## molybdenum trisulfide (MoS₃) (Imma)
PET-MAD-S 1.6 (machine-learned potential) results
ΔHf: -0.4 eV per atom
experimental value: MoS3 (phase not stated): formation enthalpy -61.2 kcal/mol (298 K)

## Y₂Co₂SiGe (Imma)
r2SCAN results
ΔHf: -0.7 eV per atom

## Cu₂ZnZrSe₄ (I-42m)
MACE-MPA-0 (machine-learned potential) results
ΔHf: -0.6 eV per atom

## Mg2NiGa3 (Pmm2)
PBEsol results
ΔHf: -0.2 eV per atom

## Mg₂Zn₂S₃Te (P3m1)
LDA results
ΔHf: -1.0 eV per atom

## In₂Ga₃P₃Se₃ (Pmm2)
HSE06 results
remark: doubtful: it includes the strain energy of another functional's geometry
ΔHf: -0.5 eV per atom

## Ir₂B (Pnnm)
r2SCAN results
ΔHf: -0.1 eV per atom

## Y₂SeH₄ (R-3m)
HSE06 results
ΔHf: -1.1 eV per atom

## Zr₂ReRh (P4/mmm)
GAM results
ΔHf: -0.5 eV per atom

## TeOF₂ (Pca2₁)
LDA results
remark: doubtful: it includes the strain energy of another functional's geometry
ΔHf: -1.9 eV per atom

## Hf₂WN₃ (Immm)
HSE06 results
ΔHf: -1.1 eV per atom

## Pb3SnTi2O9 (P4mm)
r2SCAN results
ΔHf: -2.2 eV per atom

## IrPd₂NiGe₂ (P-4m2)
MS2 results
remark: doubtful: it includes the strain energy of another functional's geometry
ΔHf: -0.4 eV per atom

## HfTi₃Ru₂Pt₂Sb₄ (C2)
LDA results
remark: doubtful: it includes the strain energy of another functional's geometry
ΔHf: -0.8 eV per atom

## Pb4Te4SeS (P2/m)
r²SCAN+rVV10 results
ΔHf: -0.3 eV per atom

## ruthenium(III) oxide (Ru₂O₃) (C2/c)
HSE06 results
remark: doubtful: it includes the strain energy of another functional's geometry
ΔHf: -0.8 eV per atom